First-principles data

SnGeSi (Imm2) was studied in OFR2 (remark: doubtful: it relaxed to a cell whose proportions differ from the given one's by over 8%), where its DOS near EF (about ±0.2 eV) equals 0.479 states/eV per atom and its avg. Fermi velocity vF equals 11.77 10⁵ m/s. AgPd2Sb (Fm-3m) was studied in HISS, where its DOS near EF (about ±0.2 eV) equals 0.320 states/eV per atom and its avg. Fermi velocity vF equals 10.14 10⁵ m/s.